{"formula": "clean Cu Σ3(112) GB", "xc": "PET-MAD (a learned potential)", "grain-boundary energy γGB [J/m2]": 0.656, "GB expansion eGB [angstrom]": 0.118}
{"formula": "a Σ5 twist (100) grain boundary in Mo, second form", "xc": "PET-MAD (a learned potential, grain ang: 18)", "grain-boundary energy γGB [J/m2]": 2.27, "GB expansion eGB [angstrom]": 0.264}
{"formula": "GB in Ru with boundary plane (112̄1)", "xc": "r2SCAN (on a learned potential's structure, mesh ang: 45)", "grain-boundary energy γGB [J/m2]": 1.02}